DFT results

A defect pair of lithium replacing aluminum and zinc replacing aluminum (Li_Al–Zn_Al) in wurtzite AlN (charge -1, spin 1, about Cs symmetry, nucleus: Al with 4 N at 1.87 to 1.91 Å, 1.91 Å from the atom with the most spin) was studied in r²SCAN on HSE06 geometries, where its quadrupole coupling eQVzz/h of ²⁷Al equals 4.98 MHz and its net spin on the atom (in its Voronoi cell) equals -0.001 electrons.